Simulation summary

DFT (LDA) predicts that CaNiSi2 [R-3m] has a N(E) within ~0.2 eV of E<sub>F</sub> of 0.301 states/eV per atom, a ⟨v<sub>F</sub>⟩ of 6.743 10⁵ m/s, a Drude plasma energy ħω_p averaged over directions of 4.821 eV, an unscreened plasma energy in the basal plane of 5.244 eV, a Drude plasma frequency for light polarized along c of 3.837 eV and a (ρλ)_avg over directions of 15.64 10⁻¹⁶ Ω m². SevenNet-0 (machine-learned potential) gives Sc<sub>4</sub>ZrO<sub>4</sub> [I4/m, tetragonal] a lowest zone-centre optic mode frequency (negative when imaginary) of 143.6 cm⁻¹. PET-MAD-S 1.6 (machine-learned potential) predicts that SiGe [C2/m] (at 2 GPa) has a lowest zone-centre optic mode frequency (negative when imaginary) of 77.85 cm⁻¹. MACE-MPA-0 (machine-learned potential) predicts that MgHg<sub>4</sub>STe<sub>4</sub> [I-4m2, tetragonal] (+1.5% isotropic strain within the (001) plane) has an E(ε) − E(0) of 1.873 meV atom⁻¹ and an average in-plane normal stress (+ tensile, − compressive) of 0.571 GPa.